Calculations on the reaction of adsorbed TiI4 with adsorbed H to form adsorbed TiI3 and HI on the Si-terminated (210) surface of TiSi (lattice constants b < c < a) with optB88-vdW//rev-vdW-DF2 (remark: this method puts whole depositions too far uphill) yield a reaction energy (each species adsorbed separately) of 0.95 eV.
With rev-vdW-DF2, we obtain for the reaction Rh(cod)(Cp)* + O* → Rh(Cp)* + cyclo[CH(O)CH2CH2CHCHCH2CH2CH]* on Rh(111) (cod: 1,5-cyclooctadiene) (remark: this method puts whole depositions too far uphill) a reaction energy (each species adsorbed separately) of -0.60 eV.
Calculations on the dissociation of adsorbed Al(N(CH<sub>3</sub>)<sub>2</sub>)2Cl into adsorbed Al(N(CH<sub>3</sub>)<sub>2</sub>)Cl and N(CH<sub>3</sub>)<sub>2</sub> on Al-terminated Al<sub>3</sub>Ti(110) with rev-vdW-DF2 (remark: this method puts whole depositions too far uphill) yield a reaction energy (each species adsorbed separately) of 0.04 eV.
Calculations on the reaction Ta(N(CH3)2)2(NH3)* → Ta(N(CH3)2)2* + NH3* on N-terminated ε-TaN(10-11) with r²SCAN+rVV10//rev-vdW-DF2 (remark: this method puts whole depositions too far uphill) yield a reaction energy (each species adsorbed separately) of -0.53 eV.
Calculations on dissociation of adsorbed CNH into adsorbed NH and adsorbed C on the Si-terminated (112) surface of tetragonal WSi<sub>2</sub> with optB88-vdW//rev-vdW-DF2 (remark: not checked against measurements; the surface itself rearranges) yield a reaction energy (each species adsorbed separately) of -0.43 eV.
With r²SCAN+rVV10//rev-vdW-DF2, we obtain for the reaction Al(CH3CH(CH2)CH3)2(acac)* → Al(CH3CH(CH2)CH3)(acac)* + CH3CH(CH2)CH3* on Al/Rh-terminated RhAl(110) (acac: acetylacetonate) (remark: this method puts whole depositions too far uphill) a reaction energy (each species adsorbed separately) of -0.52 eV.
With RPBE//rev-vdW-DF2, we obtain for the reaction Ir(cyclo[C(CHCH3)CHCHCHCH])(cod)* → Ir(cod)* + cyclo[C(CHCH3)CHCHCHCH]* on Al/Ir-terminated IrAl(110) (cod: 1,5-cyclooctadiene) (remark: this method puts whole depositions too far uphill) a reaction energy (each species adsorbed separately) of -1.51 eV.
Calculations on the etch step NF3(g) → F (on 1 Si) + NF2 (on 1 Si) (NF3 breaking its N-F bond) on clean silicon (100) surface with buckled Si-Si dimers and p(2×2) periodicity (cell area 1.18 nm²) with r²SCAN+rVV10 (remark: not checked against measurements; its electronic state is in doubt) yield a reaction energy (from the separated reactants to the product, at the best site found) of -4.89 eV.